Compound  Space group  Functional  Voigt–Reuss–Hill shear modulus [GPa]  E_Hill [GPa]  Elastic constant C11 [GPa]  Elastic constant C12 [GPa]  Elastic constant C13 [GPa]  Elastic constant C33 [GPa]
trigonal CaCdZnSb2  P3m1, No. 156  PET-MAD-S 1.6 (machine-learned potential)  21.07  54.57  84.76  28.70  26.40  69.08